At the HSE level, C on O's site with added F near the interface of amorphous SiO2 on amorphous InGaZnO4 (model 2) (2.0 Å into the amorphous InGaZnO4 from interface 1) (remark: one site in one model) shows a total spin magnetic moment (q = +3) of 0.00 μ_B.
At the HSE level, an O vacancy with added 2 H near the interface of SiO2 on the polar faces of 4H-SiC (a-SiO2, 0.9 Å from interface 1 with the Si-terminated (0001) face of 4H-SiC) (remark: one site in one model; the passivant doesn't stay bonded at the defect) shows a total spin magnetic moment (q = +4) of 0.00 μ_B.
According to HSE, F on Se's site beside a vacancy of Se across the layer in free-standing monolayer 2H-WSe2 (remark: such sites, shapes and spins missed their lab check) has a net spin polarization N_↑ − N_↓ in the -1 charge state of 0.0 μ_B, a dNN(F–W), q = -1 of 2.16 angstrom and a q_Bader(F), charge state -1 of -0.74 e.
According to HSE, an O vacancy near the interface of SiO2 on Si3N4 (1.5 Å into the amorphous SiO2 from interface 1, at a site bonded to 2 Si) (remark: one site in one model) has a total spin magnetic moment (q = 0) of 0.00 μ_B and a nearest Si–Si spacing across the vacancy for q = 0 of 2.90 angstrom.
According to HSE, a Si dangling bond (backed by three O) with As in place of the Si near the interface of SiO2 on Si(001) (3.1 Å into the a-SiO2 from interface 1) (remark: one site in one model) has a total spin magnetic moment (q = 0) of 0.00 μ_B, a nearest-neighbor distance of the As atom, to O, charge state 0 of 1.754 angstrom and an atomic charge of As in the intrinsic atomic orbital basis, charge state 0 of 1.36 e.
At the RPBE-D3(0) on r2SCAN+rVV10 geometries level, one H2 molecule on free-standing monolayer h-BN with a single N vacancy (the relaxed defect's two sides differ, and one is called the upper, dissociated and chemisorbed) (remark: one such state, which may not be the lowest) shows a net magnetic moment of 1 μ_B.
At the HSE level, oxygen vacancy with 2 incorporated fluorine atoms near the interface of amorphous Al2O3 on amorphous InGaZn4O7 (0.2 Å into the a-Al2O3 from interface 1) (remark: one site in one model) shows a total spin magnetic moment (q = 0) of 0.00 μ_B.
According to HSE, V_O + N near the interface of a-HfO2 on a-InGaZn4O7 (1.8 Å into the a-InGaZn4O7 from interface 1) (remark: one site in one model; its depth differs with its charge) has a total spin magnetic moment (q = +1) of 0.00 μ_B, a nearest-neighbor distance of the N atom, to O, charge state +1 of 1.487 angstrom and an atomic charge of N in the intrinsic atomic orbital basis, charge state +1 of -0.74 e.
According to HSE, substitutional V at the W site in freestanding monolayer 2H-WS2 under 2% biaxial tensile strain (remark: such sites, shapes and spins missed their lab check) has a net spin polarization N_↑ − N_↓ in the +1 charge state of 0.0 μ_B, a dNN(V–S), q = +1 of 2.36 angstrom, a net spin polarization N_↑ − N_↓ in the 0 charge state of 1 μ_B, a dNN(V–S), q = 0 of 2.38 angstrom, a q_Bader(V), charge state 0 of 1.46 e and a net spin polarization N_↑ − N_↓ in the -1 charge state of 0.0 μ_B.
At the HSE level, an O vacancy with Mg in place of Hf beside it near the interface of amorphous HfO2 on amorphous InGaZnO4 (0.0 Å into the amorphous HfO2 from interface 1) (remark: one site in one model) shows a total spin magnetic moment (q = -2) of 0.00 μ_B.
At the HSE level, H interstitial near the amorphous Al2O3/amorphous In3GaZn2O8 interface (distance to interface 2 = 0.5 Å, in a-Al2O3, CN(O) = 1 at q = +1, CN(In) = 1 and CN(Zn) = 1 at q = -1) (remark: one site in one model) shows a total spin magnetic moment (q = -1) of 0.00 μ_B, a nearest-neighbor distance of the H atom, to Zn, charge state -1 of 1.702 angstrom and an atomic charge of H in the intrinsic atomic orbital basis, charge state -1 of -0.34 e.
According to HSE, interstitial H at the interfaces of Si3N4 on both polar surfaces of GaN (a-Si3N4 on N-face GaN(000-1), interface 2, 0.9 Å into the Si3N4, q = +1: bonded to 1 N, q = -1: bonded to 1 Si) (remark: one site in one model) has a total spin magnetic moment (q = 0) of 1 μ_B, a nearest-neighbor distance of the H atom, to Si, charge state 0 of 1.494 angstrom, an atomic charge of H in the intrinsic atomic orbital basis, charge state 0 of -0.19 e and a largest atomic Hirshfeld spin population, on N, charge state 0 of 0.73 μ_B.